First-principles data

formula; space group; theory; reflectance at a wavelength of 450 nm [%]; reflectance at a wavelength of 550 nm [%]; reflectance at a wavelength of 633 nm [%]; reflectance at a wavelength of 650 nm [%]
ordered Ni2Ge0.5Si0.5; Pnma; r2SCAN meta-GGA; 51; 55; 56; 57
Mg3RhAu2Ga3; P-62m; r2SCAN meta-GGA; 49; 64; 72; 72
C4IrZr6; Cmcm; r2SCAN meta-GGA; 42; 42; 47; 49
Mo2V5; C2/m; r2SCAN meta-GGA; 55; 60; 60; 61
LaZn2; Fd-3m; r2SCAN meta-GGA; 68; 68; 69; 67
BiLa5Sb4; Immm; r²SCAN+rVV10; 38; 37; 35; 35
FeGeHf; I4/mmm; r2SCAN meta-GGA; 41; 47; 50; 50
In2MgSrZn; I4mm; r2SCAN meta-GGA; 62; 60; 58; 60
Ga2PtRh; P4/mmm; r2SCAN meta-GGA; 47; 46; 49; 51
AgAl3Pt4Y2; P-4m2; r2SCAN meta-GGA; 39; 56; 61; 62
C15 LaRu2; Fd-3m; r2SCAN meta-GGA; 57; 66; 71; 71
Ag2Au3In2; C2/m; r2SCAN meta-GGA; 73; 76; 79; 80
LuPPt; P-6m2; r2SCAN meta-GGA; 39; 44; 46; 45
MnFeNiAl; F-43m; r2SCAN meta-GGA; 52; 53; 54; 55
CuGaMnPd; F-43m; r2SCAN meta-GGA; 30; 49; 67; 69
Mg2RhSn2; C2/m; r2SCAN meta-GGA; 53; 54; 53; 54